DFT results

## TaMg2N3 (space group Cmc21)
strained cells' levels (r²SCAN, without spin-orbit coupling) results
deformation potential E_def of the valence band: 3.2 eV

## hexagonal Na3P (space group P63/mmc)
strained cells' levels (r²SCAN, without spin-orbit coupling) results
deformation potential E_def of the valence band: 1.8 eV

## Sb2TeSe2 (space group R-3m)
strained cells' levels (r²SCAN, without spin-orbit coupling) results
deformation potential E_def of the valence band: 5.0 eV

## ordered Cd0.25Zn0.75S (space group I-42m), temperature: 900, bands: hse06, carriers: holes, doping: 19
strained cells' levels (r²SCAN, without spin-orbit coupling) results
deformation potential E_def of the valence band: 2.0 eV

## WMg3N4 (space group Pmn21)
strained cells' levels (r²SCAN, without spin-orbit coupling) results
deformation potential E_def of the valence band: 3.3 eV

## chalcopyrite CdSiSb2
strained cells' levels (r²SCAN, without spin-orbit coupling) results
deformation potential E_def of the valence band: 1.3 eV

## RbAs (space group P212121)
strained cells' levels (r²SCAN, without spin-orbit coupling) results
deformation potential E_def of the valence band: 0.9 eV

## CdPb3Se4 (space group R-3m)
strained cells' levels (r²SCAN, without spin-orbit coupling) results
deformation potential E_def of the valence band: 3.6 eV

## SnGaAgSe4 (space group I-4)
strained cells' levels (r²SCAN, without spin-orbit coupling) results
deformation potential E_def of the valence band: 1.6 eV

## Sn2Ca6NF (space group Fm-3m), temperature: 600, bands: hse06, carriers: holes, doping: 19
strained cells' levels (r²SCAN, without spin-orbit coupling) results
deformation potential E_def of the valence band: 3.9 eV

## ZnCuAgSiTe4 (space group I-4), temperature: 600, bands: hse06, carriers: holes, doping: 19
strained cells' levels (r²SCAN, without spin-orbit coupling) results
deformation potential E_def of the valence band: 2.4 eV

## AgZn2GaTe4 (space group I-42m)
strained cells' levels (r²SCAN, without spin-orbit coupling) results
deformation potential E_def of the valence band: 2.5 eV

## Ga4Te3 (space group Pnnm)
strained cells' levels (r²SCAN, without spin-orbit coupling) results
deformation potential E_def of the valence band: 3.7 eV

## NaSbI4 (space group C2/m)
strained cells' levels (r²SCAN, without spin-orbit coupling) results
deformation potential E_def of the valence band: 1.1 eV

## MgTeO4 (space group P2/c), temperature: 900, bands: hse06, carriers: holes, doping: 19
strained cells' levels (r²SCAN, without spin-orbit coupling) results
deformation potential E_def of the valence band: 1.1 eV

## BiInS3 (space group Pnma), temperature: 600, bands: hse06, carriers: holes, doping: 19
strained cells' levels (r²SCAN, without spin-orbit coupling) results
deformation potential E_def of the valence band: 1.1 eV

## SrLi2SiO4 (space group P3121)
strained cells' levels (r²SCAN, without spin-orbit coupling) results
deformation potential E_def of the valence band: 2.4 eV

## CuAu-I ordered In0.5Ga0.5As
strained cells' levels (r²SCAN, without spin-orbit coupling) results
deformation potential E_def of the valence band: 2.8 eV

## ZnMg8N6 (space group P63/mcm)
strained cells' levels (r²SCAN, without spin-orbit coupling) results
deformation potential E_def of the valence band: 2.5 eV

## SnPbCa2Te4 (space group R-3m), temperature: 900, bands: hse06, carriers: holes, doping: 19
strained cells' levels (r²SCAN, without spin-orbit coupling) results
deformation potential E_def of the valence band: 2.2 eV

## BiS2 (space group C2/m)
strained cells' levels (r²SCAN, without spin-orbit coupling) results
deformation potential E_def of the valence band: 1.7 eV

## AgCd2GaTe4 (space group I-42m), temperature: 900, bands: hse06, carriers: holes, doping: 19
strained cells' levels (r²SCAN, without spin-orbit coupling) results
deformation potential E_def of the valence band: 2.5 eV

## AuNa2Sb (space group Cmcm), temperature: 600, bands: hse06, carriers: holes, doping: 19
strained cells' levels (r²SCAN, without spin-orbit coupling) results
deformation potential E_def of the valence band: 2.6 eV

## GaInCu2SeS3 (space group P1)
strained cells' levels (r²SCAN, without spin-orbit coupling) results
deformation potential E_def of the valence band: 1.7 eV

## Rb4P2Se9 (space group C2/c)
strained cells' levels (r²SCAN, without spin-orbit coupling) results
deformation potential E_def of the valence band: 0.6 eV

## PbCaSr (space group Pnma)
strained cells' levels (r²SCAN, without spin-orbit coupling) results
deformation potential E_def of the valence band: 3.5 eV

## SnPtSe (space group P213)
strained cells' levels (r²SCAN, without spin-orbit coupling) results
deformation potential E_def of the valence band: 2.1 eV

## Cd4GeSe6 (space group Cc)
strained cells' levels (r²SCAN, without spin-orbit coupling) results
deformation potential E_def of the valence band: 1.4 eV

## Bi4RbSe7 (space group C2/m)
strained cells' levels (r²SCAN, without spin-orbit coupling) results
deformation potential E_def of the valence band: 1.6 eV

## MoGa2O6 (space group P42/mnm), temperature: 900, bands: hse06, carriers: holes, doping: 19
strained cells' levels (r²SCAN, without spin-orbit coupling) results
deformation potential E_def of the valence band: 0.6 eV

## wurtz-stannite HgCu2SiS4
strained cells' levels (r²SCAN, without spin-orbit coupling) results
deformation potential E_def of the valence band: 1.4 eV

## AlMg2AgTe4 (space group I-42m)
strained cells' levels (r²SCAN, without spin-orbit coupling) results
deformation potential E_def of the valence band: 0.7 eV